Within DFT-r2SCAN, a disordered solid solution of BaSrNb$_5$O$_9$ (P4/mmm, #123) is found to have a mean atomic volume of 13.2 Å3/atom.
A disordered solid solution of Ca$_2$Ge$_{0.375}$Si$_{0.625}$O$_4$ (Pnma, #62) was studied in DFT-r2SCAN, where its mean atomic volume equals 14.0 Å3/atom.